DFT results

CH3CH2O adsorbed on the Ru(0001) surface precovered with 9.8 × 10^14 O atoms/cm², 1.02 nm² cell by optB88-vdW//rev-vdW-DF2 (remark: the same calculation in rev-vdW-DF2 missed its lab check on clean surfaces) => formation energy (against CH4(g), H2O(g) and H2(g)) 0.99 eV, change in adsorption energy from the clean surface (positive if weaker) 0.37 eV
CH3CHOH on Rh(111) in the presence of preadsorbed acac (1.9 ligands/nm²), 1.57 nm² cell, acac: acetylacetonate by rev-vdW-DF2 (remark: this method missed its lab check on clean surfaces) => formation energy (against CH4(g), H2O(g) and H2(g)) 1.39 eV